{"compound": "Ga3InN2Sb2(010) surface", "space_group": "Cm, no. 8", "system": "9.5 Å thin film", "method": "r²SCAN", "γ_surf [J/m^2]": 0.3}
{"compound": "CuTaGe(001) surface", "space_group": "Pnma, no. 62", "system": "14.7 Å thin film", "method": "PET-OMAD-S (machine-learned potential)", "γ_surf [J/m^2]": 2.0}
{"compound": "InLi2SbSe4(100) surface", "space_group": "I-4m2, no. 119", "system": "5.6 Å thin film", "method": "LDA", "remark": "doubtful: it includes the strain energy of another functional's geometry", "γ_surf [J/m^2]": 0.3}
{"compound": "Bi3SbS6(100) surface", "space_group": "Cmc21, no. 36", "system": "10.9 Å thin film", "method": "HSE06", "remark": "doubtful: the cells may differ in a second way, such as a distortion that only some of them made, so their differences needn't come from the stated change", "γ_surf [J/m^2]": 0.0}
{"compound": "ErRbO2(11-20) surface", "space_group": "R-3m, no. 166", "system": "3.4 Å thin film", "method": "GGA-PBEsol", "γ_surf [J/m^2]": 0.7}
{"compound": "HfY2O5(001) surface", "space_group": "Cmcm, no. 63", "system": "5.4 Å thin film", "method": "vdW-DF-C09", "remark": "doubtful: it includes the strain energy of another functional's geometry", "γ_surf [J/m^2]": 1.6}
{"compound": "Cu2La4O(100) surface", "space_group": "I4/mmm, no. 139", "system": "7.4 Å thin film", "method": "SevenNet-0 (machine-learned potential)", "γ_surf [J/m^2]": 0.5}
{"compound": "SrAgCrTe3", "space_group": "P21/m", "system": "(010) surface, 8.4 Å film", "method": "r²SCAN", "γ_surf [J/m^2]": 0.5}